Formula & Space group & System & Method & Remark & Result \\
\hline
rhombohedral lead strontium telluride (Pb$_4$SrTe$_5$) & R$\bar{3}$m & - & PET-MAD-S 1.6 (machine-learned potential) & - & lowest zone-center optical phonon frequency (negative if imaginary) 27.54 cm-1 \\
rhombohedral Sc$_2$SbSe & R$\bar{3}$m & -3.6% (11$\bar{2}$0) biaxial strain, out-of-plane dimension fixed & LDA & - & theoretical band-gap energy 0.00 eV \\
CuCd2InSe4 & I-42m & - & MS0 & - & V/N 26.7 A^3/atom \\
In2Sn5 & R-3m & - & RPA@r2SCAN & - & enthalpy of formation 0.11 eV per atom \\
rhombohedral niobium hafnium carbide (Nb$_2$Hf$_2$C$_3$) & R3m & - & r²SCAN & - & enthalpy of formation -0.84 eV per atom \\
tetragonal nickel copper antimonide (Ni$_2$CuSb) & P4/mmm & - & r²SCAN & - & bulk modulus B 164 GPa \\
triclinic C$_{32}$H$_{34}$N$_2$O$_2$Se$_2$ & P$\bar{1}$ & - & r2SCAN+D3(BJ) & - & crystallographic density D$_x$ 1.625 g/cc; mean distance to the closest neighbouring atom 1.169 angstrom; unit cell dimension a 5.023 angstrom; unit-cell parameter b 8.206 angstrom; avg. NN distance at the Se site (2 neighbors) 1.880 angstrom \\
triclinic titanium vanadium manganese sulfide (TiVMn$_2$S$_8$) & P$\bar{1}$ & P$\bar{1}$ ordered phase, 33% dissimilar pairs & rVV10 & doubtful & enthalpy of formation -0.94 eV per atom \\
tetragonal magnesium lead zinc sulfide (MgPb$_2$ZnS$_4$) & I$\bar{4}$ & - & HSE06 & - & theoretical minimum direct band gap 2.509 eV; hole eff. mass (directional harmonic avg.) 0.724 m₀ \\
tetragonal Ta-Pd compound Ta$_4$Pd & I4/m & - & PBEsol & - & V/N 17.1 A^3/atom \\
cubic silver chromium manganese selenide (AgCr$_4$MnSe$_8$) & F$\bar{4}$3m & biaxial ε$_∥$ = -1.6%, (001) plane & HSE06 & - & largest atomic spin magnetic moment 4.351 Bohr magnetons \\
Mg4Pd3Cd & R-3m & - & optB86b-vdW & - & D(E) averaged from about 0.2 eV below to about 0.2 eV above E$_F$ 0.357 states/eV per atom \\
orthorhombic Sr-Ca-Ni-Al compound SrCaNi$_2$Al$_6$ & Amm2 & constrained to the SrCaPt$_2$Al$_6$ lattice & r2SCAN+rVV10 & - & D(E) averaged from about 0.2 eV below to about 0.2 eV above E$_F$ 0.494 states/eV per atom \\
tetragonal manganese fluoride (MnF$_2$) & P4/nbm & - & HSE06 & doubtful & hole eff. mass (directional harmonic avg.) 8.245 m₀ \\
CoPt7 & Fm-3m & -1% biaxial strain in the (001) plane & HISS & - & spin polarisation in the vicinity of the Fermi level -30.37 %; largest atomic spin magnetic moment 2.545 Bohr magnetons \\
monoclinic SrBaGeAs$_2$ & P2$_1$ & +1.5% (001) biaxial strain, out-of-plane dimension fixed & r²SCAN & - & hole eff. mass (directional harmonic avg.) 0.791 m₀; elastic strain energy 3.664 meV/atom; average in-plane normal stress (+ tensile, − compressive) 1.349 GPa \\
orthorhombic iridium copper sulfide (IrCuS$_4$) & Cmmm & - & r²SCAN & - & crystallographic density D$_x$ 5.940 g/cc; mean distance to the closest neighbouring atom 2.317 angstrom; unit cell dimension a 7.512 angstrom; unit-cell parameter b 7.947 angstrom; cell parameter along the c axis 3.596 angstrom; avg. NN distance at the S site (3 neighbors) 2.346 angstrom \\
monoclinic Cr-Pb compound CrPb & P2$_1$ & - & r²SCAN & - & enthalpy of formation 0.34 eV per atom \\
half-Heusler PbNiTi & - & - & SCAN+rVV10 & - & V/N 17.5 A^3/atom \\
hexagonal ordered Sn$_{0.5}$Ge$_{0.5}$ & P$\bar{6}$m2 & - & PBEsol & - & theoretical band-gap energy 0.00 eV \\
monoclinic magnesium bismuth fluoride (MgBiF$_6$) & C2/m & - & LDA & - & D(E) averaged from about 0.2 eV below to about 0.2 eV above E$_F$ 0.524 states/eV per atom \\
monoclinic Pb$_3$Sn$_3$S$_2$Te$_4$ & Pm & ε_[100] = +1%, uniaxial & HSE03 & - & theoretical band-gap energy 0.18 eV \\
orthorhombic hafnium oxide (HfO$_3$) & Cmcm & biaxial ε$_∥$ = -0.5%, (010) plane & MS0 & - & theoretical band-gap energy 3.95 eV \\
rhombohedral Cs-K-Zn-Bi compound Cs$_2$K$_2$ZnBi$_2$ & R$\bar{3}$m & - & r²SCAN & - & V/N 49.3 A^3/atom \\